According to r2SCAN+rVV10, Al/Ta co-substituted HfO2 (monoclinic, P21/c) with cation fractions of 12.5% and 12.5%, respectively (unstressed, disorder represented by a single Hf24Al4Ta4O64 quasirandom cell) has a Born effective charge Z* of Al (average) of 3.42 e, a Born effective charge Z* of Hf (average) of 5.13 e, a Born effective charge Z* of Ta (average) of 6.11 e and a Born effective charge Z* of O (average) of -2.52 e. At the transition-state theory on r2SCAN+rVV10 level, tricarbonyl(1,3-cyclohexadiene)ruthenium adsorbed on a full inhibitor layer of acetic acid (bound by AcOH + OH* → C2H3O2* + H2O; 3.4 per nm²), less one molecule per cell, on a-SiO2 (4.1 OH/nm²) (A = 1.45 nm² per cell) (remark: not checked against measurements; one patch of a glass that a learned potential made; the slab has a lower form; with estimated vibrations) shows an Arrhenius activation energy Ea,des for desorption of the intact molecule, T = 250 °C of 0.59 eV, a log10 of the frequency factor for molecular desorption in s⁻¹ at 250 °C of 18.1, a log10(k_des/s⁻¹) for molecular desorption at 150 °C of 11.0 and a log10(k_des/s⁻¹) for molecular desorption at 250 °C of 12.4. At the harmonic transition-state theory on optB88-vdW//rev-vdW-DF2 level, the reaction Mo(N(CH3)2)4* → Mo(CH3NCH2)(N(CH3)2)3* + H* on Mo(110) precovered with 3.4 C2H5 per nm² (in-plane cell area 1.75 nm²) (remark: the same calculation in rev-vdW-DF2 missed its lab check on clean surfaces' barriers; may be too fast, as any rise to the separated fragments isn't counted) shows a log10(kf/s⁻¹) at 200 °C of 8.2, a log10(kf/s⁻¹) at 300 °C of 9.1, a log10(kf/s⁻¹) at 400 °C of 9.6 and a log10 of the reactive sticking coefficient at 300 °C, neglecting site blocking by the layer of 0.0. According to RPBE//rev-vdW-DF2, CNH2/Cu(111) (remark: the same calculation in rev-vdW-DF2 missed its lab check) has a formation energy E_f with respect to gaseous CH4, NH3 and H2 of 3.02 eV. According to hybrid DFT (HSE06), Zn on Si's site next to Zn on Si's site in diamond cubic Si (space group Fd-3m) (charge 0, spin 1, about D3d symmetry, nucleus: Si with 4 Si at 2.34 to 2.36 Å, 2.34 Å from the atom with the most spin, mean of 12 alike) (remark: the ground state is unsure; probably depends on the cell's size) has an atomic spin population (Voronoi partitioning) of 0.016 electrons, an integrated p spin density inside the atomic PAW sphere of 0.007 electrons and a d contribution to the site's PAW-sphere spin magnetisation of 0.002 electrons. According to DFT (LDA), HfO2:(Sc,Ta) in the polar Pca2₁ phase, on 6.25% and 6.25% of cation sites respectively (unstressed, one Hf28Sc2Ta2O64 SQS, uniform polarization inversion, SA-type oxygen displacement across the cation planes, Pbcm structure on the path) (remark: not checked against measurements) has an energy barrier to polarisation reversal, ΔEb of 159.3 meV per formula unit, an end-point energy difference of the switching path (final minus initial) at fixed dopant arrangement of 0.5 meV per formula unit and a ferroelectric polarization Ps along c, half of the total reversal 2P_s of 67.5 μC cm⁻². At the DFT (r2SCAN) level, a substitutional H on an O site in amorphous gallium zinc oxide (Ga/Zn = 5/1) (remark: a learned potential made the glass; not checked against measurements; leaves out levels buried in the valence band) shows a standard deviation across sites of the occupied Kohn–Sham defect state energy, in the -1 charge state of 0.27 eV. According to HISS, an O vacancy near the interface in HfO2/SiO2/Si(001) (0.3 Å into the Si from interface 1, the upper (001) face of Si against SiO2, total charge +1, reaction: Si-H-Si → Si-Si + H on a nearby anion) (remark: one path at one site in one model; the products have a lower arrangement; not checked against measurements) has an activation energy for the reverse reaction, Ea,r of 1.57 eV and an energy of the final state relative to the initial state of 0.82 eV. At the RPBE//r2SCAN+rVV10 level, initially clean Rh(111) after adsorption of 12.1 H atoms per nm² (surface area of 0.75 nm² per cell) (remark: its electronic state is in doubt; r2SCAN+rVV10 missed its lab check on level shifts; r2SCAN+rVV10's magnetism here may be an artefact) shows a work function of 5.04 eV and a ΔΦ relative to the unmodified surface of 0.06 eV. At the r2SCAN+rVV10 level, an M-phase (P21/c) HfO2 (-111) film with 5 layers of metal ions and vacuum on both sides (after adsorption of 2 H2O per 44 Å² on each of the two surfaces) (remark: not checked against measurements) shows a layer-averaged cation Bader charge (cation layer 1 from the surface, mean of top and bottom) of 2.65 e, a layer-averaged cation Bader charge (cation layer 2 from the surface, mean of top and bottom) of 2.66 e and a layer-averaged cation Bader charge (cation layer 3 from the surface, mean of top and bottom) of 2.66 e. At the DFT-PBEsol level, substitutional fluorine (F_{Ir}) in Ir (space group Fm-3m) (remark: not checked against measurements; may not be converged with the cell's size) shows a formation energy above that of the most favorable F site of 0.00 eV. At the DFT (r2SCAN) level, an In atom (neighbours O at 2.09, 2.14 and 2.17 Å; H at 2.25 Å; nearest metal Zn at 2.79 Å; 1.63 Å from the defect) with the most spin in its sphere at an O vacancy holding one H (charge 0; as H on metal; the missing O was bonded to 1 In and 3 Zn; nearest metals In at 1.6 Å, Zn at 2.2 Å, Zn at 2.3 Å, Zn at 3.0 Å and In at 3.2 Å) in InGaZnO4 in the amorphous state (remark: a learned potential made the glass; it may ionize in a larger cell; this form is never the stable one in HSE06) shows a Ns↑ − Ns↓ in the atom's PAW sphere of 0.128 electrons, a p component of the local spin magnetization in the PAW sphere of 0.060 electrons and a net spin of d character in the atom's projector augmented-wave sphere of 0.004 electrons. According to r2SCAN+rVV10//rev-vdW-DF2, SiClOCH(CH2N(CH3)2)(CH3) adsorbed on Ni/Si-terminated NiSi(010) (axes b < a < c) (remark: the same calculation in rev-vdW-DF2 missed its lab check; some starts fell apart, so it may be short-lived) has a formation energy (against CH4(g), NH3(g), H2O(g), SiH4(g), HCl(g) and H2(g)) of 1.09 eV. At the ωB97M-V//ωB97X-D3(BJ) level, gaseous Si(OH)3(OMe) (name: trihydroxy(methoxy)silane) shows an energy change of the cation on relaxation from the neutral geometry of -0.89 eV. According to optB88-vdW//rev-vdW-DF2, N2 adsorbed on Al-terminated RuAl(100) (remark: the same calculation in rev-vdW-DF2 missed its lab check) has an energy of adsorption (negative = exothermic) of -0.72 eV and a formation energy (reference species: NH3(g), H2(g)) of 0.83 eV. At the hybrid DFT (HSE06) level, SH_Se substitutional complex in monolayer 1T-PtSe2 without substrate (remark: a hybrid suits the metal reservoir poorly; a lower bound, as the guest's own compounds aren't counted; not checked against measurements) shows a formation energy when neutral (Pt-rich, with S from α-S and H from H2 gas) of -0.04 eV and a formation energy when neutral (Se-rich, with S from α-S and H from H2 gas) of 0.73 eV.